Simulation summary

Q: What does HSE give for Cl substituting for Se (site 1 of 3) in MgCu2SiSe4 [Pmn21] (1 in 16)?
A: The theoretical largest energy gap near the Fermi level is 1.182 eV, the theoretical E_gap (HOMO-LUMO) is 1.182 eV, the net spin magnetisation per cell is 1 μB and the maximum site-projected spin moment is 0.289 μB.

Task: estimate the GGA-PBEsol result for Re_{Pt} in VPt3 [Pm-3m, no. 221] (1 out of 24).
Answer: a 3.866 Å, average distance from the dopant site to its 12 nearest neighbors 2.701 Å and volumetric strain based on volume per atom -0.317 %

Task: estimate the r²SCAN result for the (110) surface of Zr2FePd [P4/mmm] (4.5 Å film).
Answer: near-Fermi-level density of states (DOS, window half-width ≈ 0.2 eV) 0.773 states/eV per atom, spin polarization ratio near the Fermi energy -17.88 % and maximum site-projected spin moment 2.136 μB

Q: What does HSE12s give for Chevrel-phase YMo6S8 [R-3]?
A: The near-Fermi-level density of states (DOS, window half-width ≈ 0.4 eV) is 0.316 states/eV per atom.

Q: What does GGA-PBEsol give for Ta2MoCo8Ni [P3m1, no. 156]?
A: The near-Fermi-level density of states (DOS, window half-width ≈ 0.4 eV) is 1.340 states/eV per atom, the spin polarization ratio near the Fermi energy is -17.45 % and the maximum site-projected spin moment is 1.016 μB.

Q: What does GGA-PBEsol give for Cr substituting for W (12-fold site) in W [Pm-3n] (1 in 32)?
A: The near-Fermi-level density of states (DOS, window half-width ≈ 0.4 eV) is 0.467 states/eV per atom.

Q: What does r²SCAN give for RhCo2NiAl4 [R-3m]?
A: The near-Fermi-level density of states (DOS, window half-width ≈ 0.4 eV) is 0.282 states/eV per atom, the spin polarization ratio near the Fermi energy is 27.47 % and the maximum site-projected spin moment is 0.946 μB.

Q: What does BEEF-vdW give for the (100) surface of MgHfZn [P4/nmm] (9.6 Å film)?
A: The near-Fermi-level density of states (DOS, window half-width ≈ 0.2 eV) is 0.693 states/eV per atom.

Task: estimate the r²SCAN result for an ultrathin sheet of VSnSSe3 [Pm, no. 6] (2 ML).
Answer: theoretical energy gap 0.00 eV

Q: What does r2SCAN+D3(BJ) give for NbW3S8 [Pm, no. 6]?
A: The a is 6.347 Å, the b-axis length is 3.217 Å and the lattice parameter c is 11.10 Å.

Task: estimate the SG4 result for FeCuTi4Si4 [Cm, no. 8] (remark: doubtful: it includes the strain energy of another functional's geometry).
Answer: mixing energy relative to FeTi2Si2 and CuTi2Si2 in the C2/m structure 23.36 meV per atom

Task: estimate the HSE result for BaSr2Zn [P4mm, no. 99] (remark: doubtful).
Answer: avg. Fermi velocity v_F 3.440 10⁵ m/s

Task: estimate the HSE result for P_{As} in thortveitite-type calcium pyroarsenate (1 out of 6).
Answer: a 7.014 Å, b-axis length 9.319 Å, lattice parameter c 4.889 Å, average distance from the dopant site to its 4 nearest neighbors 1.543 Å and volumetric strain based on volume per atom -1.745 %

Q: What does MACE-MPA-0 (machine-learned potential) give for Ta4Nb3C7 [R-3m, no. 166]?
A: The E_f is -0.60 eV/atom.

Task: estimate the PET-OMat-S (machine-learned potential) result for a (11-20) slab of ZnMoF6 [R-3, no. 148] (13.0 Å thick film).
Answer: surface energy σ 0.56 J/m^2

Task: estimate the r2SCAN+rVV10 result for v_{Ga}⁰ in VNiGa [P63/mmc, no. 194] (36 atoms per supercell).
Answer: near-Fermi-level density of states (DOS, window half-width ≈ 0.4 eV) 0.875 states/eV per atom